{"formula": "MoSTe", "case": "nanosheet", "xc": "HISS", "ionization potential [eV]": 5.68}
{"formula": "tetragonal TaNa2RbSe4 (100) surface", "sg": "I-42m, no. 121", "case": "7.5 Å thick", "xc": "r²SCAN", "ionization potential [eV]": 6.02}
{"formula": "monoclinic OsK2Cs2O4 (010) surface", "sg": "C2/m, no. 12", "case": "6.4 Å thick", "xc": "r²SCAN", "ionization potential [eV]": 1.52}
{"formula": "monoclinic Hf2SSe3", "sg": "P2_1/m, no. 11", "case": "nanosheet, 2L", "xc": "rVV10", "ionization potential [eV]": 5.78}
{"formula": "rock-salt lead polonide (001) surface", "case": "13.1 Å thick", "xc": "rVV10", "ionization potential [eV]": 4.64}
{"formula": "SrTaF7", "sg": "P21/m", "case": "(010) surface, 14.4 Å film", "xc": "HSE", "ionization potential [eV]": 10.83}
{"formula": "SnTe", "sg": "Pnma", "case": "sheet, 1 layer", "xc": "rVV10", "ionization potential [eV]": 4.36}
{"formula": "sodium hexachloropalladate(IV) (Na2PdCl6)", "case": "nanosheet", "xc": "OFR2", "ionization potential [eV]": 7.74}
{"formula": "Ga2AsSb", "sg": "Pmn21", "case": "(110) surface, 8.1 Å film", "xc": "r²SCAN", "ionization potential [eV]": 4.91}
{"formula": "trigonal AlGa2As3 (10-10) surface", "sg": "P31m, no. 157", "case": "6.0 Å thick", "xc": "LDA", "ionization potential [eV]": 5.58}
{"formula": "orthorhombic Pb5Se2Te3 (100) surface", "sg": "Immm, no. 71", "case": "8.9 Å thick", "xc": "r2SCAN+rVV10", "remark": "doubtful: the cells may differ in a second way, such as a distortion that only some of them made, so their differences needn't come from the stated change", "ionization potential [eV]": 4.76}
{"formula": "orthorhombic In4PAs3 (010) surface", "sg": "Pmn2_1, no. 31", "case": "17.1 Å thick", "xc": "HSE", "ionization potential [eV]": 5.28}
{"formula": "tetragonal magnesium germanium nitride (MgGeN2)", "sg": "I-42d, no. 122", "case": "(110) surface, 6.6 Å thick", "xc": "r²SCAN", "ionization potential [eV]": 5.46}
{"formula": "YWN3", "sg": "Pmc21", "case": "(010) surface, 17.7 Å film", "xc": "HISS", "ionization potential [eV]": 5.86}
{"formula": "orthorhombic HgBeS2 (100) surface", "sg": "Pmn2_1, no. 31", "case": "7.4 Å thick", "xc": "GGA-PBEsol", "ionization potential [eV]": 6.17}
{"formula": "Rb2Cs3I5", "case": "(100) slab, slab thickness ca. 8 Å, Miller indices {211} in the underlying cubic lattice, K substitution at the outermost Cs positions", "xc": "sX-LDA", "ionization potential [eV]": 5.65}
{"formula": "trigonal InGeO3 (10-10) surface", "sg": "P-31m, no. 162", "case": "9.2 Å thick", "xc": "HSE", "ionization potential [eV]": 6.26}
{"formula": "monoclinic AgAs2 (100) surface", "sg": "P2_1/c, no. 14", "case": "11.7 Å thick", "xc": "HSE", "ionization potential [eV]": 4.57}
{"formula": "rhombohedral Ga4InP5 (11-20) surface", "sg": "R3m, no. 160", "case": "5.9 Å thick", "xc": "GGA-PBEsol", "ionization potential [eV]": 5.36}
{"formula": "orthorhombic Ti2HfSiO8 (010) surface", "sg": "Cmm2, no. 35", "case": "9.7 Å thick", "xc": "r²SCAN", "ionization potential [eV]": 7.23}
{"formula": "monoclinic Ga4In2Te3S3", "sg": "Cm, no. 8", "case": "nanosheet, 2L", "xc": "rVV10", "remark": "doubtful", "ionization potential [eV]": 5.81}
{"formula": "MoTe2", "sg": "P-6m2", "case": "sheet, 4 layers", "xc": "LDA", "ionization potential [eV]": 5.08, "experimental value": "MoTe2 (P63/mmc): ionisation energy 4.9 eV ((0001) face, photoemission)"}
{"formula": "monoclinic TiHf3S4Se4", "sg": "Pm, no. 6", "case": "nanosheet, 1L", "xc": "r2SCAN+rVV10", "ionization potential [eV]": 5.99}
{"formula": "monoclinic Hf5S5Se3Te2", "sg": "Cm, no. 8", "case": "nanosheet, 2L", "xc": "rVV10", "remark": "doubtful", "ionization potential [eV]": 5.14}
{"formula": "orthorhombic CoYbO3 (001) surface", "sg": "Pnma, no. 62", "case": "10.0 Å thick", "xc": "r²SCAN", "remark": "4f levels left out", "ionization potential [eV]": 5.42}
{"formula": "monoclinic Ag3CsSe2 (100) surface", "sg": "C2/m, no. 12", "case": "7.6 Å thick", "xc": "GGA-PBEsol", "ionization potential [eV]": 3.65}
{"formula": "orthorhombic SnSeTe (010) surface", "sg": "Pnma, no. 62", "case": "6.0 Å thick", "xc": "HSE", "remark": "doubtful: this k-mesh is coarse for a metal", "ionization potential [eV]": 5.29}
{"formula": "orthorhombic BiCuS2 (100) surface", "sg": "Fdd2, no. 43", "case": "9.5 Å thick", "xc": "GGA-PBEsol", "ionization potential [eV]": 4.51}
{"formula": "rhombohedral HfTeHI", "sg": "R3m, no. 160", "case": "nanosheet, 2L", "xc": "TASK", "remark": "doubtful", "ionization potential [eV]": 3.04}
{"formula": "orthorhombic Pb2MgS3 (010) surface", "sg": "Immm, no. 71", "case": "11.5 Å thick", "xc": "r2SCAN+rVV10", "ionization potential [eV]": 4.39}
{"formula": "monoclinic Cd2MgCl6", "sg": "C2/m, no. 12", "case": "nanosheet, 1L", "xc": "TASK", "ionization potential [eV]": 8.56}
{"formula": "ZnTiO3", "sg": "P-1", "case": "(110) surface, 11.7 Å film", "xc": "GGA-PBEsol", "ionization potential [eV]": 6.08}